PBEsol predicts that tetragonal PtCuAgZn intermetallic (P4mm) has a direction-averaged ρλ of 10.29 10⁻¹⁶ Ω m², a ρ_0λ within the basal plane of 10.45 10⁻¹⁶ Ω m², an out-of-plane (c-axis) ρλ product of 9.990 10⁻¹⁶ Ω m², an isotropic Poisson ratio (VRH) of 0.361, a longitudinal sound velocity v_l (polycrystalline) of 4.212 km s⁻¹ and an aggregate shear-wave velocity V_S of 1.962 km s⁻¹.
PBEsol predicts that La2PSe (P4/mmm) has a direction-averaged ρλ of 19.68 10⁻¹⁶ Ω m², a ρ_0λ within the basal plane of 19.73 10⁻¹⁶ Ω m², an out-of-plane (c-axis) ρλ product of 19.60 10⁻¹⁶ Ω m², an isotropic Poisson ratio (VRH) of 0.267, a longitudinal sound velocity v_l (polycrystalline) of 4.813 km s⁻¹ and an aggregate shear-wave velocity V_S of 2.714 km s⁻¹.
PBEsol gives TiRhCu2 (P4/mmm) a direction-averaged ρλ of 10.63 10⁻¹⁶ Ω m², a ρ_0λ within the basal plane of 8.673 10⁻¹⁶ Ω m², an out-of-plane (c-axis) ρλ product of 19.40 10⁻¹⁶ Ω m², an isotropic Poisson ratio (VRH) of 0.373, a longitudinal sound velocity v_l (polycrystalline) of 5.400 km s⁻¹ and an aggregate shear-wave velocity V_S of 2.430 km s⁻¹.
PBEsol gives ZrIrPtZn (I-4m2) a direction-averaged ρλ of 12.69 10⁻¹⁶ Ω m², a ρ_0λ within the basal plane of 29.43 10⁻¹⁶ Ω m², an out-of-plane (c-axis) ρλ product of 5.933 10⁻¹⁶ Ω m², an isotropic Poisson ratio (VRH) of 0.339, a longitudinal sound velocity v_l (polycrystalline) of 4.665 km s⁻¹ and an aggregate shear-wave velocity V_S of 2.300 km s⁻¹.
PBEsol gives tetragonal iridium silicide (Ir₃Si) (P4/mmm) a direction-averaged ρλ of 5.361 10⁻¹⁶ Ω m², a ρ_0λ within the basal plane of 5.221 10⁻¹⁶ Ω m², an out-of-plane (c-axis) ρλ product of 5.665 10⁻¹⁶ Ω m², an isotropic Poisson ratio (VRH) of 0.338, a longitudinal sound velocity v_l (polycrystalline) of 5.140 km s⁻¹ and an aggregate shear-wave velocity V_S of 2.543 km s⁻¹.
PBEsol gives rhombohedral SrAu₂In intermetallic (R3̄m) a direction-averaged ρλ of 11.73 10⁻¹⁶ Ω m², a ρ_0λ within the basal plane of 9.632 10⁻¹⁶ Ω m², an out-of-plane (c-axis) ρλ product of 20.77 10⁻¹⁶ Ω m², an isotropic Poisson ratio (VRH) of 0.306, a longitudinal sound velocity v_l (polycrystalline) of 2.862 km s⁻¹ and an aggregate shear-wave velocity V_S of 1.514 km s⁻¹.
PBEsol gives hexagonal zirconium silver silicide (ZrAgSi) (P6̄m2) a direction-averaged ρλ of 21.85 10⁻¹⁶ Ω m², a ρ_0λ within the basal plane of 30.67 10⁻¹⁶ Ω m², an out-of-plane (c-axis) ρλ product of 13.87 10⁻¹⁶ Ω m², an isotropic Poisson ratio (VRH) of 0.307, a longitudinal sound velocity v_l (polycrystalline) of 5.532 km s⁻¹ and an aggregate shear-wave velocity V_S of 2.921 km s⁻¹.
PBEsol gives cubic PtCu₂Al intermetallic (F4̄3m) a direction-averaged ρλ of 7.515 10⁻¹⁶ Ω m².
PBEsol predicts that hexagonal MgPdGa intermetallic (P6̄m2) has a direction-averaged ρλ of 12.10 10⁻¹⁶ Ω m², a ρ_0λ within the basal plane of 10.13 10⁻¹⁶ Ω m², an out-of-plane (c-axis) ρλ product of 19.79 10⁻¹⁶ Ω m², an isotropic Poisson ratio (VRH) of 0.312, a longitudinal sound velocity v_l (polycrystalline) of 4.788 km s⁻¹ and an aggregate shear-wave velocity V_S of 2.505 km s⁻¹.
PBEsol predicts that rhombohedral SrAuNiZn intermetallic (R3m) has a direction-averaged ρλ of 13.51 10⁻¹⁶ Ω m², a ρ_0λ within the basal plane of 10.53 10⁻¹⁶ Ω m², an out-of-plane (c-axis) ρλ product of 31.17 10⁻¹⁶ Ω m², an isotropic Poisson ratio (VRH) of 0.363, a longitudinal sound velocity v_l (polycrystalline) of 3.340 km s⁻¹ and an aggregate shear-wave velocity V_S of 1.550 km s⁻¹.
PBEsol predicts that tetragonal NbCu₂Ag intermetallic (P4/mmm) has a direction-averaged ρλ of 8.425 10⁻¹⁶ Ω m², a ρ_0λ within the basal plane of 7.054 10⁻¹⁶ Ω m², an out-of-plane (c-axis) ρλ product of 13.78 10⁻¹⁶ Ω m², an isotropic Poisson ratio (VRH) of 0.359, a longitudinal sound velocity v_l (polycrystalline) of 4.812 km s⁻¹ and an aggregate shear-wave velocity V_S of 2.254 km s⁻¹.
PBEsol predicts that tetragonal Pt₂AuCu intermetallic (P4mm) has a direction-averaged ρλ of 7.724 10⁻¹⁶ Ω m², a ρ_0λ within the basal plane of 6.590 10⁻¹⁶ Ω m², an out-of-plane (c-axis) ρλ product of 11.78 10⁻¹⁶ Ω m², an isotropic Poisson ratio (VRH) of 0.368, a longitudinal sound velocity v_l (polycrystalline) of 4.100 km s⁻¹ and an aggregate shear-wave velocity V_S of 1.871 km s⁻¹.